crystal, symmetry, theory, elastic stiffness constant C11 [GPa], elastic stiffness constant C12 [GPa], elastic stiffness constant C13 [GPa], elastic stiffness constant C22 [GPa], elastic stiffness constant C23 [GPa], elastic stiffness constant C33 [GPa]
HfZrTiNi2Pd2As4, Pm, r²SCAN, 199, 108, 92.0, 214, 106, 256